{"compound": "tetragonal Sr3Ru2O7", "system": "[110], [001] shear strain component = +5.4%", "method": "DFT (PBEsol)", "electronic density of states near the Fermi level (within about 0.4 eV) [states/eV per atom]": 0.472, "spin polarization near EF [%]": -14.26, "highest spin magnetic moment among all atomic sites [μB]": 0.994, "energy relative to the unstrained structure [meV/atom]": 7.417, "τ_shear [GPa]": 3.435}
{"compound": "Ta7VAu4", "space_group": "I4mm, tetragonal", "method": "PET-OMat-S (machine-learned potential)", "E_f [eV atom⁻¹]": -0.1}
{"compound": "CaPuO4", "space_group": "R-3m, rhombohedral", "method": "PET-OMat-S (machine-learned potential)", "lowest optical phonon frequency at Γ (imaginary shown as negative) [cm-1]": 161.0}
{"compound": "C8H6O4S2W", "space_group": "P-1, triclinic", "system": "pressurized to 3 GPa", "method": "r²SCAN+rVV10", "average electron effective mass [m_e]": 2.96}
{"compound": "Rb2CoF4", "space_group": "I4/mmm", "system": "no spin", "method": "DFT (r2SCAN)", "electronic density of states near the Fermi level (within about 0.4 eV) [states/eV per atom]": 0.301}
{"compound": "3R-WS2", "space_group": "R3m", "system": "+3% shear strain between [1-100] and [11-20]", "method": "rev-vdW-DF2", "theoretical band gap [eV]": 1.0, "observed": "unstrained WS2 (3R, R3m): optical gap 2.07 eV"}
{"compound": "Ti6InBi", "space_group": "Pm-3, cubic", "method": "PET-MAD-S 1.6 (machine-learned potential)", "lowest optical phonon frequency at Γ (imaginary shown as negative) [cm-1]": 76.81}
{"compound": "MgSnZn2O4", "space_group": "P2/m, monoclinic", "method": "DFT (r2SCAN)", "theoretical band gap [eV]": 0.6}
{"compound": "Na2AlCoO4", "space_group": "P2/m, monoclinic", "method": "DFT (PBEsol)", "hole conductivity effective mass (directional harmonic mean) [m_e]": 3.822}
{"compound": "Cu2HgPbSeTe3", "space_group": "Cm, monoclinic", "system": "constrained to the Cu2HgGeSeTe3 lattice", "method": "DFT (PBEsol)", "electronic density of states near the Fermi level (within about 0.2 eV) [states/eV per atom]": 0.184}
{"compound": "Cu2HgGeOTe3", "space_group": "Cm, monoclinic", "method": "hybrid DFT (HSE06)", "remark": "doubtful: it includes the strain energy of another functional's geometry", "E_f [eV atom⁻¹]": -0.3}
{"compound": "TaMn2P2", "space_group": "I4/mmm, tetragonal", "system": "constrained to the ZrMn2P2 lattice", "method": "PBEsol+DMFT", "largest long-lived d-shell local moment in the paramagnetic state [μB]": 0.322, "maximum equal-time d-shell moment [μB]": 1.855, "ratio of the quasiparticle effective mass to the band mass": 1.291}
{"compound": "BaTiTe3", "space_group": "P3m1, trigonal", "method": "hybrid DFT (HSE06)", "theoretical minimum direct energy gap [eV]": 0.879}
{"compound": "W2Ru2Cu3Ni", "space_group": "Cm", "method": "DFT (PBEsol)", "cell volume per atom [Å3/atom]": 13}
{"compound": "Sc3S4", "space_group": "C2/m, monoclinic", "method": "DFT (PBEsol)", "E_f [eV atom⁻¹]": -2.0}
{"compound": "Fe6SiN2", "space_group": "P-31m, trigonal", "system": "pressurized to 15 GPa", "method": "DFT (r2SCAN)", "remark": "doubtful", "cell volume per atom [Å3/atom]": 10}
{"compound": "SrCaMgPAs", "space_group": "Cmc21", "system": "+3.6% biaxial strain in the (100) plane", "method": "PBEsol+D3(BJ)", "theoretical band gap [eV]": 1.1}
{"compound": "In3GaSe3S", "space_group": "Cm, monoclinic", "system": "biaxially strained by -1% in the (100) plane", "method": "r²SCAN+D3(BJ)", "average electron effective mass [m_e]": 0.15}
{"compound": "Ta3WC4", "space_group": "Pm-3m, cubic", "method": "DFT (PBEsol)", "cell volume per atom [Å3/atom]": 11}
{"compound": "YZnSn", "space_group": "P6_3/mmc, hexagonal", "system": "biaxially strained by +0.5% in the (0001) plane", "method": "AM05", "electronic density of states near the Fermi level (within about 0.2 eV) [states/eV per atom]": 0.467}
{"compound": "A15 Nb3Au", "method": "DFT (PBEsol)", "electronic density of states near the Fermi level (within about 0.2 eV) [states/eV per atom]": 1.455}
{"compound": "ZrTiCoSi2", "space_group": "I-4m2, tetragonal", "method": "PBEsol+SOC", "electronic density of states near the Fermi level (within about 0.2 eV) [states/eV per atom]": 0.933, "highest spin magnetic moment among all atomic sites [μB]": 0.664, "largest absolute orbital contribution to an atom's magnetic moment [μB]": 0.015}
{"compound": "MgZnHg4Se6", "space_group": "Cm, monoclinic", "method": "PET-OMat-S+D3(BJ) (machine-learned potential)", "cell volume per atom [Å3/atom]": 28}
{"compound": "CaInCl6", "space_group": "Fm-3m, cubic", "method": "DFT (r2SCAN)", "crystallographic density Dx [g/cm3]": 2.147, "average nearest-neighbor distance ⟨dNN⟩ [angstrom]": 2.532, "cell length a [angstrom]": 10.44, "Cl-site bond length averaged over the 2 nearest neighbours [angstrom]": 2.610}